Calculated properties

orthorhombic Mg₂N₃P in Cmce was studied in r2SCAN meta-GGA, where its theoretical minimum direct band gap equals 3.954 eV.
Within r2SCAN-L, tetragonal titanium molybdenum germanide TiMo₅Ge₂ in P-4m2 is found to have a near-Fermi-level density of states (DOS, window half-width ≈ 0.2 eV) of 0.478 states/eV per atom.
Within HSE06 hybrid DFT, trigonal B₂InN₂Sb in P3m1 is found to have a near-Fermi-level density of states (DOS, window half-width ≈ 0.2 eV) of 0.120 states/eV per atom.
monoclinic strontium iron niobium oxide Sr₂FeNbO₆ in C2/m was studied in r2SCAN meta-GGA (remark: not the ground state), where its net magnetic moment μ equals 0.50 μ_B/atom.
Within WC, Li2Se2BiPS2 in Pm (remark: doubtful: it includes the strain energy of another functional's geometry) is found to have an enthalpy of formation of -0.67 eV atom⁻¹.
Within HSE06 hybrid DFT, Sr2Hf2ZrO8 in C2/m is found to have a theoretical E_gap of 5.70 eV.
trigonal C₂SiV in P3m1 (+1% axial strain along [11-20] at fixed cross-section) was studied in HSE06 hybrid DFT, where its near-Fermi-level density of states (DOS, window half-width ≈ 0.4 eV) equals 0.220 states/eV per atom.
orthorhombic sodium calcium bismuth oxide NaCa₂BiO₅ in Immm was studied in DFT-LDA, where its effective mass of electrons equals 0.50 m_e.
Within r2SCAN meta-GGA, MgHf4TiNi6 in Imm2 (-1% biaxial strain in the (001) plane) is found to have a near-Fermi-level density of states (DOS, window half-width ≈ 0.4 eV) of 0.700 states/eV per atom, a strain energy Es of 1.970 meV atom⁻¹ and a ⟨σ∥⟩ (tension positive) of -1.943 GPa.
Within evGW@r2SCAN, monoclinic hafnium aluminum fluoride HfAl₂F₈ in C2/m (+1% (010) biaxial strain) is found to have a theoretical minimum direct band gap of 7.688 eV.
tetragonal Mg₃S₂Se in P-4m2 was studied in HSE06 hybrid DFT, where its mass density equals 2.514 g/cm3, its average nearest-neighbor distance ⟨dNN⟩ equals 2.483 Å, its unit cell dimension a equals 4.073 Å, its cell parameter along the c axis equals 17.21 Å and its mean distance d_avg of the 4 nearest atoms from the Mg site equals 2.491 Å.
Within PET-OMat-S (machine-learned potential), rhombohedral titanium indium nitride Ti₅In₂N₃ in R-3m is found to have a V/N of 13.5 Å³/atom.
Within DFT (PBEsol), VZnBi in I4/mmm is found to have a V/N of 18.6 Å³/atom.
Within DFT (PBEsol), orthorhombic Ta-Cr-Ir-Ni compound TaCrIrNi in Pmmm is found to have an incompressibility of 277 GPa.
monoclinic C₂O₄Pb in C2/c was studied in B1WC, where its theoretical E_gap equals 4.17 eV.
Within HISS, Mo2Al3 in I4/mmm (-1.2% biaxial strain in the (001) plane) is found to have a near-Fermi-level density of states (DOS, window half-width ≈ 0.2 eV) of 0.270 states/eV per atom, a strain energy Es of 4.509 meV atom⁻¹ and a ⟨σ∥⟩ (tension positive) of -4.176 GPa.